{"compound": "ordered Ga0.875Al0.125As", "space_group": "F-43m", "system": "Ga-site Hf (HfGa), ordered alloy, 24g site, 4 As neighbours at a mean 2.46 Å", "method": "HSE", "d_min(Hf–As), q = +1 [angstrom]": 2.59, "off-centre displacement of the Hf atom at charge +1 [angstrom]": 0.09}